{"compound": "rock salt ZnO with Se on 2.08% of the anion sites", "system": "stress-free, Zn48O47Se cell", "method": "PBEsol", "remark": "the same calculation in r2SCAN+rVV10 missed its lab check", "energy difference from the wurtzite phase, E − E_wurtzite [meV per formula unit]": 249.7}
{"compound": "layered hexagonal AlN co-doped with 12.5 cat% Be and 12.5 cat% Zr, held flat", "system": "stress-free, one quasi-random Al36Be6Zr6N48 cell", "method": "HSE06 on r2SCAN+rVV10 geometries", "remark": "not checked against measurements", "energy difference from the wurtzite phase, E − E_wurtzite [meV per formula unit]": 167.2}
{"compound": "layered hexagonal GaN co-doped with 16.7 cat% Zn and 16.7 cat% Sn, held flat", "system": "stress-free, one quasi-random Ga32Zn8Sn8N48 cell", "method": "r2SCAN+rVV10", "remark": "not checked against measurements", "energy difference from the wurtzite phase, E − E_wurtzite [meV per formula unit]": 388.5}
{"compound": "ZB ZnO:Na (Na on 4.17% of cation sites, compensating V_O on 2.08% of O sites)", "system": "stress-free, one quasi-random Zn46Na2O47 cell", "method": "r2SCAN+rVV10", "remark": "not checked against measurements", "energy difference from the wurtzite phase, E − E_wurtzite [meV per formula unit]": 19.3}
{"compound": "Mg/Ta co-doped rocksalt GaN with 16.7% Mg and 8.33% Ta on the cation sites", "system": "stress-free, one quasi-random Ga36Mg8Ta4N48 cell", "method": "r2SCAN", "remark": "the same calculation in r2SCAN+rVV10 missed its lab check", "energy difference from the wurtzite phase, E − E_wurtzite [meV per formula unit]": 594.8}
{"compound": "cubic zinc-blende Zn0.67Mg0.33O with Sn substituted on 4.17% of the cation sites and 4.17% of the cation sites left vacant for charge compensation", "system": "stress-free, one quasi-random Zn28Mg16Sn2O48 cell", "method": "r2SCAN", "remark": "not checked against measurements", "energy difference from the wurtzite phase, E − E_wurtzite [meV per formula unit]": 62.1}
{"compound": "layered hexagonal (held flat) Al0.75Sc0.25N with C on 2.08% of the anion sites and O on 2.08% of the anion sites", "system": "stress-free, one quasi-random Al36Sc12CN46O cell", "method": "HSE06 on r2SCAN+rVV10 geometries", "remark": "not checked against measurements", "energy difference from the wurtzite phase, E − E_wurtzite [meV per formula unit]": 110.8}
{"compound": "rock salt Al0.67Sc0.33N with As on 4.17% of the anion sites", "system": "stress-free, one quasi-random Al32Sc16N46As2 cell", "method": "r2SCAN", "remark": "the same calculation in r2SCAN+rVV10 missed its lab check", "energy difference from the wurtzite phase, E − E_wurtzite [meV per formula unit]": 241.2}
{"compound": "rock salt ZnO with Na on 4.17% of the cation sites and Al on 4.17% of the cation sites", "system": "stress-free, one quasi-random Zn44Na2Al2O48 cell", "method": "r2SCAN+rVV10", "remark": "this method missed its lab check", "energy difference from the wurtzite phase, E − E_wurtzite [meV per formula unit]": 121.0}
{"compound": "Zn/Ti co-doped zinc-blende Al0.67Sc0.33N (2.08% Zn and 2.08% Ti, as fractions of cation sites)", "system": "stress-free, one quasi-random Al30Sc16TiZnN48 cell", "method": "r2SCAN+rVV10", "remark": "not checked against measurements", "energy difference from the wurtzite phase, E − E_wurtzite [meV per formula unit]": 108.9}
{"compound": "Zn/Si co-doped rocksalt Al0.67Sc0.33N with 4.17% Zn and 4.17% Si on the cation sites", "system": "stress-free, one quasi-random Al28Sc16Si2Zn2N48 cell", "method": "HSE06 on r2SCAN+rVV10 geometries", "remark": "the same calculation in r2SCAN+rVV10 missed its lab check", "energy difference from the wurtzite phase, E − E_wurtzite [meV per formula unit]": 150.9}
{"compound": "In/La co-doped rocksalt AlN with 8.33% In and 8.33% La on the cation sites", "system": "stress-free, one quasi-random Al40In4La4N48 cell", "method": "HSE06 on r2SCAN+rVV10 geometries", "remark": "the same calculation in r2SCAN+rVV10 missed its lab check", "energy difference from the wurtzite phase, E − E_wurtzite [meV per formula unit]": 507.3}
{"compound": "h-BN-like ZnO with 2.08% Hf and 2.08% compensating vacancies on the cation sublattice, constrained to be planar", "system": "stress-free, one quasi-random Zn46HfO48 cell", "method": "PBEsol", "remark": "not checked against measurements", "energy difference from the wurtzite phase, E − E_wurtzite [meV per formula unit]": 90.0}
{"compound": "B3 (zinc blende) Al0.75Sc0.25N with 8.33% of the anion sites substituted by As", "system": "stress-free, one quasi-random Al36Sc12N44As4 cell", "method": "HSE06 on r2SCAN+rVV10 geometries", "remark": "not checked against measurements", "energy difference from the wurtzite phase, E − E_wurtzite [meV per formula unit]": 113.7}
{"compound": "co-substituted layered hexagonal Al0.67Sc0.33N (no buckling allowed) with Zn at a cation fraction of 4.17% and O at an anion fraction of 4.17%", "system": "stress-free, one quasi-random Al30Sc16Zn2N46O2 cell", "method": "r2SCAN", "remark": "not checked against measurements", "energy difference from the wurtzite phase, E − E_wurtzite [meV per formula unit]": 92.9}
{"compound": "co-substituted layered hexagonal AlN (no buckling allowed) with Si at a cation fraction of 2.08% and C at an anion fraction of 2.08%", "system": "stress-free, one quasi-random Al47SiCN47 cell", "method": "r2SCAN", "remark": "not checked against measurements", "energy difference from the wurtzite phase, E − E_wurtzite [meV per formula unit]": 241.0}
{"compound": "Li/Si co-doped rocksalt GaN with 12.5% Li and 25% Si on the cation sites", "system": "stress-free, one quasi-random Ga30Si12Li6N48 cell", "method": "r2SCAN", "remark": "the same calculation in r2SCAN+rVV10 missed its lab check", "energy difference from the wurtzite phase, E − E_wurtzite [meV per formula unit]": 724.1}
{"compound": "Be/Zr co-doped zinc-blende GaN (4.17% Be and 4.17% Zr, as fractions of cation sites)", "system": "stress-free, one quasi-random Ga44Be2Zr2N48 cell", "method": "LDA", "remark": "not checked against measurements", "energy difference from the wurtzite phase, E − E_wurtzite [meV per formula unit]": 22.4}
{"compound": "zinc blende AlN with Mg on 12.5% of the cation sites and Hf on 12.5% of the cation sites", "system": "stress-free, one quasi-random Al36Mg6Hf6N48 cell", "method": "PBEsol", "remark": "not checked against measurements", "energy difference from the wurtzite phase, E − E_wurtzite [meV per formula unit]": 34.1}
{"compound": "Be/Sn co-doped zinc-blende AlN (12.5% Be and 12.5% Sn, as fractions of cation sites)", "system": "stress-free, one quasi-random Al36Be6Sn6N48 cell", "method": "HSE06 on r2SCAN+rVV10 geometries", "remark": "not checked against measurements", "energy difference from the wurtzite phase, E − E_wurtzite [meV per formula unit]": 8.8}
{"compound": "zinc blende GaN with Be on 12.5% of the cation sites and Si on 12.5% of the cation sites", "system": "stress-free, one quasi-random Ga36Be6Si6N48 cell", "method": "LDA", "remark": "not checked against measurements", "energy difference from the wurtzite phase, E − E_wurtzite [meV per formula unit]": -19.8}
{"compound": "zinc blende Al0.75Sc0.25N with Mg on 4.17% of the cation sites and Hf on 4.17% of the cation sites", "system": "stress-free, one quasi-random Al32Sc12Hf2Mg2N48 cell", "method": "r2SCAN+rVV10", "remark": "not checked against measurements", "energy difference from the wurtzite phase, E − E_wurtzite [meV per formula unit]": 116.1}
{"compound": "layered hexagonal Al0.67Sc0.33N co-doped with 8.33 cat% Mg and 8.33 cat% Si, held flat", "system": "stress-free, one quasi-random Al24Sc16Si4Mg4N48 cell", "method": "HSE06 on r2SCAN+rVV10 geometries", "remark": "not checked against measurements", "energy difference from the wurtzite phase, E − E_wurtzite [meV per formula unit]": 85.8}
{"compound": "Be/Ti co-doped zinc-blende GaN (4.17% Be and 4.17% Ti, as fractions of cation sites)", "system": "stress-free, one quasi-random Ga44Be2Ti2N48 cell", "method": "LDA", "remark": "not checked against measurements", "energy difference from the wurtzite phase, E − E_wurtzite [meV per formula unit]": 18.5}
{"compound": "Zn/Hf co-doped rocksalt Al0.67Sc0.33N with 4.17% Zn and 4.17% Hf on the cation sites", "system": "stress-free, one quasi-random Al28Sc16Hf2Zn2N48 cell", "method": "r2SCAN", "remark": "the same calculation in r2SCAN+rVV10 missed its lab check", "energy difference from the wurtzite phase, E − E_wurtzite [meV per formula unit]": 138.2}
{"compound": "cubic zinc-blende Zn0.67Mg0.33O with Al substituted on 12.5% of the cation sites and 6.25% of the cation sites left vacant for charge compensation", "system": "stress-free, one quasi-random Zn23Mg16Al6O48 cell", "method": "r2SCAN", "remark": "not checked against measurements", "energy difference from the wurtzite phase, E − E_wurtzite [meV per formula unit]": 46.9}
{"compound": "ZnS with 41.7% cation-site Mg doping in the layered-hexagonal (h-BN-type) phase, layers held planar", "system": "stress-free, one quasi-random Zn28Mg20S48 cell", "method": "LDA", "remark": "not checked against measurements", "energy difference from the wurtzite phase, E − E_wurtzite [meV per formula unit]": 218.9}
{"compound": "layered hexagonal (held flat) GaN with P on 4.17% of the anion sites", "system": "stress-free, Ga48P2N46 cell", "method": "PBEsol", "remark": "not checked against measurements", "energy difference from the wurtzite phase, E − E_wurtzite [meV per formula unit]": 485.6}